First-principles data

We ran r2SCAN on monoclinic molybdenum diarsenide [C2/m, #12] and found that its shortest distance from Mo to its first shell of neighbours is 2.579 Å and its longest distance from Mo to its first shell of neighbours is 3.327 Å.
We ran HSE06 on monoclinic MoBa3O6 [C2/m, #12] and found that its shortest distance from Mo to its first shell of neighbours is 1.917 Å and its longest distance from Mo to its first shell of neighbours is 1.921 Å.
We ran r2SCAN+D3(BJ) on monoclinic Mo3TaSe6Te2 [Cm, #8] and found that its shortest distance from Mo to its first shell of neighbours is 2.531 Å and its longest distance from Mo to its first shell of neighbours is 2.726 Å.
When monoclinic Mo5Nb2 [C2/m, #12] is calculated with r2SCAN, the shortest distance from Mo to its first shell of neighbours is 2.715 Å and the longest distance from Mo to its first shell of neighbours is 2.790 Å.